Calculated properties

## A15 W, Ti_W defect (14-fold site), Ti doping level: 6.25%
r2SCAN meta-GGA results
cell parameter a: 5.051 Å
⟨d⟩ from the doped site to its 14 NNs: 2.934 Å
atomic volume change ΔΩ/Ω0: -0.101 %

## Na2S3SeTa2 [P3m1]
DFT (PBEsol) results
cell parameter a: 3.390 Å
c: 14.41 Å
mass per unit volume: 6.749 g/cm^3
average nearest-neighbor distance: 2.573 Å
shortest interatomic distance d_min: 2.483 Å

## ordered AlAs0.5Sb0.5 [I-42d], Ga_Al defect, sublattice concentration 1/20
r2SCAN meta-GGA results
cell parameter a: 5.929 Å
c: 11.81 Å
⟨d⟩ from the doped site to its 4 NNs: 2.564 Å
atomic volume change ΔΩ/Ω0: -0.059 %

## ScGaO3 [R3], Sn substituting for Sc (site 1 of 2), 1 in 8
HSE06 hybrid DFT results
cell parameter a: 5.170 Å
c: 14.71 Å
⟨d⟩ from the doped site to its 6 NNs: 2.239 Å
atomic volume change ΔΩ/Ω0: 0.795 %

## BaO8TiV2 [C2/m], As_O defect (site 1 of 3), sublattice concentration 1/32
r2SCAN meta-GGA results
cell parameter a: 8.822 Å
length of lattice vector b: 5.596 Å
c: 7.578 Å
atomic volume change ΔΩ/Ω0: 1.453 %

## Hf2Nb2CN2 [Imm2]
r2SCAN meta-GGA results
cell parameter a: 4.445 Å
length of lattice vector b: 4.523 Å
c: 8.952 Å
mass per unit volume: 10.76 g/cm^3
average nearest-neighbor distance: 2.188 Å
shortest interatomic distance d_min: 2.124 Å

## GeTi2 [P4/nmm], Zr_Ti defect (5-fold site), sublattice concentration 1/16
DFT (PBEsol) results
cell parameter a: 3.669 Å
c: 7.157 Å
⟨d⟩ from the doped site to its 5 NNs: 2.709 Å
atomic volume change ΔΩ/Ω0: 1.556 %

## zinc-blende OZn
r2SCAN meta-GGA results
cell parameter a: 4.564 Å
observed: a = 4.47 Å (zinc-blende)

## STa2, 2D sheet
r2SCAN meta-GGA results
cell parameter a: 3.319 Å
thickness between the outermost atoms: 6.932 Å

## Al3GaInSb5 [R3m]
r2SCAN meta-GGA results
cell parameter a: 4.416 Å
c: 54.08 Å

## Hf5Te4 [I4/m], I_Te defect, sublattice concentration 1/12
r2SCAN meta-GGA results
cell parameter a: 10.73 Å
c: 3.778 Å
⟨d⟩ from the doped site to its 6 NNs: 2.979 Å
atomic volume change ΔΩ/Ω0: -0.088 %

## MnRu4V5 [P4/mmm]
r2SCAN meta-GGA results
cell parameter a: 2.954 Å
c: 14.88 Å
mass per unit volume: 9.131 g/cm^3
average nearest-neighbor distance: 2.545 Å
shortest interatomic distance d_min: 2.488 Å

## Cu2LiSe4Ta [P-42m]
DFT (PBEsol) results
cell parameter a: 5.598 Å
c: 6.187 Å
mass per unit volume: 5.403 g/cm^3
average nearest-neighbor distance: 2.450 Å
average distance from Se to its 4 nearest neighbors: 2.472 Å

## As2O3 [P21]
HSE06+D3 results
cell parameter a: 8.185 Å
length of lattice vector b: 4.590 Å
c: 9.207 Å
mass per unit volume: 3.862 g/cm^3
average nearest-neighbor distance: 1.784 Å
β (conventional cell): 100.4 °
observed: As2O3 (amorphous): density = 3738 kg/m³ (298 K)

## AlPd2SrZn [I-4m2]
r2SCAN meta-GGA results
cell parameter a: 4.217 Å
c: 11.24 Å
mass per unit volume: 6.529 g/cm^3
average nearest-neighbor distance: 2.690 Å
shortest interatomic distance d_min: 2.539 Å

## C7Ta4Zr3 [C2/m]
r2SCAN meta-GGA results
cell parameter a: 5.585 Å
length of lattice vector b: 3.224 Å
c: 18.55 Å

## Cd2S3TeZn2 [R3m], Se_Te defect, sublattice concentration 1/4
r2SCAN meta-GGA results
cell parameter a: 4.057 Å
c: 40.64 Å
⟨d⟩ from the doped site to its 4 NNs: 2.616 Å
atomic volume change ΔΩ/Ω0: -1.414 %

## Ba2Nb5O9 [P4/mmm], Hf_Ba defect, sublattice concentration 1/4
r2SCAN meta-GGA results
cell parameter a: 4.196 Å
c: 12.02 Å
⟨d⟩ from the doped site to its 12 NNs: 2.791 Å
atomic volume change ΔΩ/Ω0: -1.033 %

## Ba2Mg6Sn3 [P31m], Mn_Mg defect (7-fold site), sublattice concentration 1/18
r2SCAN meta-GGA results
cell parameter a: 8.811 Å
c: 4.833 Å
⟨d⟩ from the doped site to its 7 NNs: 3.108 Å
atomic volume change ΔΩ/Ω0: -0.713 %

## CsF3In [R-3], O_F defect, sublattice concentration 1/18
DFT (PBEsol) results
cell parameter a: 6.449 Å
c: 16.24 Å
mean dopant–nearest-neighbour distance: 2.033 Å
atomic volume change ΔΩ/Ω0: -4.583 %

## Mg2O4Si [P-3m1]
HSE06 hybrid DFT results
cell parameter a: 5.947 Å
c: 4.775 Å

## Se4SnZr [Cmc21], Hf_Zr defect, sublattice concentration 1/6
r2SCAN+D3(BJ) results
cell parameter a: 3.807 Å
length of lattice vector b: 15.34 Å
c: 10.87 Å
⟨d⟩ from the doped site to its 8 NNs: 2.790 Å
atomic volume change ΔΩ/Ω0: -0.185 %

## Ag5O4PTe [P4/nmm], Sb_Te defect, sublattice concentration 1/4
r2SCAN meta-GGA results
cell parameter a: 6.931 Å
c: 7.447 Å
⟨d⟩ from the doped site to its 4 NNs: 2.699 Å
atomic volume change ΔΩ/Ω0: -0.786 %

## AgPd4Sc3 [R-3m]
r2SCAN meta-GGA results
cell parameter a: 4.618 Å
c: 22.40 Å